Simulation summary

Within MACE-MPA-0 (machine-learned potential), MoCr2Ge (Ama2) (-1% biaxial strain in the (010) plane) is found to have a cell volume per atom of 13.1 Å3/atom.
Ge3Si3N8 (R3, rhombohedral) (-0.75% (0001) biaxial strain) was studied in GW (G₀W₀@r²SCAN), where its calculated minimum direct energy gap equals 5.250 eV.
the strontium calcium magnesium oxide SrCaMg4O6 (C2/m, monoclinic) (+1.5% biaxial strain parallel to (001), zero out-of-plane strain) was studied in r2SCAN, where its calculated electronic band gap equals 3.93 eV.
HfZrTi2Pd4Cu4Al4 (I-42m, tetragonal) was studied in TASK, where its near-Fermi-level density of states (DOS, window half-width ≈ 0.4 eV) equals 0.397 states/eV per atom.
the tungsten sulfide WS2 (P-6m2, hexagonal) (+1.5% (0001) biaxial strain) was studied in r²SCAN+D3(BJ), where its average electron effective mass equals 0.42 m_e.
Ag2AsPO6 (C2/m) was studied in vdW-DF-cx (remark: doubtful: it includes the strain energy of another functional's geometry), where its formation enthalpy equals -1.17 eV per atom.
Nb2Mn intermetallic (I4/mmm, tetragonal) was studied in r2SCAN, where its cell volume per atom equals 15.6 Å3/atom.
Within LDA, Nb2Cu3Ir intermetallic (P63/mmc, hexagonal) (remark: doubtful: it includes the strain energy of another functional's geometry) is found to have a formation enthalpy of -0.07 eV per atom.
AgAu2In (Cmc21) was studied in rev-vdW-DF2 (remark: doubtful: it includes the strain energy of another functional's geometry), where its formation enthalpy equals -0.05 eV per atom.
Within r2SCAN, the lead iron bismuth oxide Pb2FeBiO6 (Fm-3m, cubic) is found to have a unit-cell parameter a of 8.150 Å, a density of 9.513 g/cm^3 and a mean nearest-neighbour (NN) spacing of 2.175 Å.
Within r2SCAN, the titanium tungsten germanide TiW2Ge2 (P4/mbm, tetragonal) is found to have a formation enthalpy of 0.05 eV per atom.
Within PBEsol, the yttrium scandium antimonide YScSb (I4/mmm, tetragonal) is found to have a B0 of 75 GPa.
Within PET-OMat-S (machine-learned potential), Na2CdSiSeS3 (Cmc21, orthorhombic) is found to have a cell volume per atom of 22.6 Å3/atom.
Within BLYP, MgIn2SiN4 (I-42m, tetragonal) is found to have a calculated electronic band gap of 1.13 eV.
Within PET-MAD-S 1.6 (machine-learned potential), the yttrium aluminum carbide YAlC (Cmcm, orthorhombic) (remark: without LO-TO splitting) is found to have a maximum zone-center phonon frequency (no LO-TO splitting) of 607 1/cm.
the barium lead cobalt germanide BaPbCoGe2 (I4mm, tetragonal) was studied in r²SCAN+rVV10, where its cell volume per atom equals 22.2 Å3/atom.